DFT results

r²SCAN predicts that LaIrSi<sub>3</sub> (I4mm, no. 107) (biaxial ε<sub>∥</sub> = -3%, (001) plane) has a lowest Γ-point phonon frequency excluding acoustic modes (imaginary reported as negative) of 122.5 cm-1. PET-OMAD-S (machine-learned potential) gives AlScGaN<sub>3</sub> (I4mm, no. 107) a lowest Γ-point phonon frequency excluding acoustic modes (imaginary reported as negative) of 145.1 cm-1. PET-MAD-S 1.6 (machine-learned potential) gives Ca<sub>2</sub>Pb<sub>3</sub>Ga<sub>3</sub> (P-4m2, no. 115) a lowest Γ-point phonon frequency excluding acoustic modes (imaginary reported as negative) of 24.01 cm-1. PET-MAD-S 1.6 (machine-learned potential) predicts that In<sub>2</sub>Ga<sub>3</sub>AuSb<sub>6</sub> (P3m1, no. 156) has a lowest Γ-point phonon frequency excluding acoustic modes (imaginary reported as negative) of 21.14 cm-1. SevenNet-0 (machine-learned potential) predicts that Hf2GeSi3 (C2) has a lowest Γ-point phonon frequency excluding acoustic modes (imaginary reported as negative) of 77.81 cm-1. PET-MAD-S 1.6 (machine-learned potential) gives Ge<sub>4</sub>ScBi<sub>3</sub>Te<sub>10</sub> (Pm, no. 6) a lowest Γ-point phonon frequency excluding acoustic modes (imaginary reported as negative) of -90.35 cm-1. GFN1-xTB (tight binding) predicts that ordered Ge<sub>0.9</sub>Si<sub>0.1</sub> (I-4m2, no. 119) ([001], [100] shear strain component = +2.4%) has a lowest Γ-point phonon frequency excluding acoustic modes (imaginary reported as negative) of 49.98 cm-1. GGA-PBE gives NiAgCuAl (F-43m) a lowest Γ-point phonon frequency excluding acoustic modes (imaginary reported as negative) of 170.2 cm-1. SevenNet-0 (machine-learned potential) predicts that Al<sub>8</sub>C<sub>3</sub>Ge<sub>3</sub> (C2/m, no. 12) (remark: doubtful: it relaxed to a cell whose proportions differ from the given one's by over 8%) has a lowest Γ-point phonon frequency excluding acoustic modes (imaginary reported as negative) of 38.83 cm-1. PET-OMAD-S (machine-learned potential) gives BiSbTe<sub>3</sub> (C2, no. 5) a lowest Γ-point phonon frequency excluding acoustic modes (imaginary reported as negative) of 32.03 cm-1. PET-MAD-S 1.6 (machine-learned potential) predicts that NbBi (I4<sub>1</sub>md, no. 109) has a lowest Γ-point phonon frequency excluding acoustic modes (imaginary reported as negative) of 94.04 cm-1. PET-OMat-S (machine-learned potential) gives RhAl (P-6m2) a lowest Γ-point phonon frequency excluding acoustic modes (imaginary reported as negative) of 218.6 cm-1.